First-principles data

When Mn2HgSeTe2 (space group Cm) is calculated with r2SCAN+rVV10 (remark: not the ground state; doubtful: it includes the strain energy of another functional's geometry), the formation energy is -0.48 eV/atom. We ran r²SCAN on Nb3CN2 (space group Amm2) and found that its formation energy is -1.01 eV/atom. When Cu2ZnSiSTe3 (space group Cm) is calculated with optB88-vdW, the formation energy is -0.21 eV/atom. When NaAlHfO4 (space group I-4) is calculated with r²SCAN, the formation energy is -3.05 eV/atom. When Hg3STe2 (space group P3m1) is calculated with r²SCAN, the formation energy is -0.17 eV/atom. When Cs2K3ClI4 (space group Immm) is calculated with HSE06, the formation energy is -1.77 eV/atom. We ran PBEsol on PtCdAg2 (space group P4mm) and found that its formation energy is -0.10 eV/atom. When SrCa3Mg6Ga2 (space group R3m) is calculated with PBEsol, the formation energy is -0.20 eV/atom. We ran PBEsol on HfTiGa2Sb2 (space group Imma) and found that its formation energy is -0.37 eV/atom. When CdPb5Se6 (space group C2/m) is calculated with PET-OMAD-S (machine-learned potential), the formation energy is -0.52 eV/atom. We ran HSE06 on TiNbAu (space group P4/nmm) and found that its formation energy is -0.29 eV/atom. We ran r2SCAN+D3(BJ) on ZrW2O8 (space group P-3m1) and found that its formation energy is -2.65 eV/atom. We ran SCAN on Ga4PAs2Sb (space group P-42m) (remark: doubtful: it includes the strain energy of another functional's geometry) and found that its formation energy is -0.31 eV/atom. When OsCu5 (space group Cmmm) is calculated with r2SCAN+rVV10, the formation energy is 0.29 eV/atom. When Cd3HgZn3S7 (space group R3m) is calculated with PBEsol, the formation energy is -0.63 eV/atom. We ran PET-OMAD-S (machine-learned potential) on VS (space group P-6m2) and found that its formation energy is -1.06 eV/atom. Experiment gives VS (B8, P63/mmc) a formation enthalpy of -188 kJ/mol (298 K). When Y2PtN2 (space group I4/mmm) is calculated with r²SCAN, the formation energy is -1.64 eV/atom. When Ca3W2N6 (space group I4/mmm) is calculated with SevenNet-l3i5 (machine-learned potential), the formation energy is -0.95 eV/atom. When Sn5SSe2Te2 (space group R3m) is calculated with HSE06, the formation energy is -0.33 eV/atom. When Mn2PtGe (space group P4/mmm) is calculated with r2SCAN+rVV10, the formation energy is -0.40 eV/atom. We ran r²SCAN on ZrMoNbN3 (space group P3m1) and found that its formation energy is -1.06 eV/atom. When CsNaLiAs (space group R3m) is calculated with r²SCAN, the formation energy is -0.57 eV/atom. When bixbyite Ga2O3 is calculated with OFR2, the formation energy is -1.93 eV/atom. Experimentally, Ga2O3 (monoclinic, C2/m) has a formation enthalpy of -1089.1 kJ/mol (298 K). We ran PBEsol on Cd2La2CuAgP4 (space group Cm) and found that its formation energy is -0.72 eV/atom.